| Compound | Space group | Functional | Formation energy per atom [eV atom⁻¹] |
|---|---|---|---|
| Fe₄Pt₅ | I4/mmm | r2SCAN+rVV10 | -0.24 |
| TaAl₅ | Cm | r2SCAN+D3(BJ)+SOC | -0.13 |
| ZrZn | P4/mmm | RPA@r2SCAN | -0.30 |
| NbOsP | F4̄3m | HSE | -0.60 |